First-principles data

We ran DFT-PBE on a (100)-oriented surface of GeSe2 (germanium diselenide) (Fdd2) (6.9 Å thick film) and found that its ionisation energy is 5.36 eV.

We ran vdW-DF-cx on NaY2ScS4(010) (C2/m) (3.9 Å thick film) (remark: doubtful: it includes the strain energy of another functional's geometry) and found that its γ_surf is 1.14 J/m2.

When InGaSb2 (C222) is calculated with DFT (r2SCAN) (remark: doubtful: it includes the strain energy of another functional's geometry), the formation enthalpy is 0.04 eV atom⁻¹.

When BaNiS2(100) (P4/nmm) (8.8 Å thick film) is calculated with PET-OMAD-S (machine-learned potential), the γ_surf is 0.70 J/m2.

We ran optB88-vdW on S substituting for Sb (site 2 of 4) in In3GaSb4 (Cm) (25% S) and found that its calculated HOMO-LUMO gap is 0.000 eV.

We ran TPSS on a neutral gallium vacancy (VGa) (site 3 of 3) in Ga3AlP3As (R3m) (32-atom simulation cell) (remark: doubtful: the moment doesn't fit the electron count, so bands are partly filled on this k-mesh) and found that its net spin magnetization integrated over the cell is 1.376 Bohr magnetons and its highest spin magnetic moment among all atomic sites is 0.160 Bohr magnetons.

We ran HSE06@PBE on InGa7N8 (P3m1) and found that its calculated widest gap in the density of states around EF is 2.111 eV and its calculated HOMO-LUMO gap is 2.111 eV.

We ran PET-OMAD-S (machine-learned potential) on ScTaAlGaSi2 (C2) and found that its mixing energy relative to ScTaGa2Si2 and ScTaAl2Si2 in the C2 structure is 5.269 meV atom⁻¹.

We ran r²SCAN+rVV10 on a 2D form of NiClI (R3m) (2L) and found that its highest spin magnetic moment among all atomic sites is 1.458 Bohr magnetons.

We ran DFT-PBE on Al2Ga4P3As3 (P1) and found that its formation enthalpy is -0.45 eV atom⁻¹.

We ran revPBE on a sheet of Hf3SeS5 and found that its ionisation energy is 6.09 eV.

When FeCoB2(100) (Pmn21) (7.5 Å thick film) is calculated with WC (remark: doubtful: it includes the strain energy of another functional's geometry), the γ_surf is 3.46 J/m2.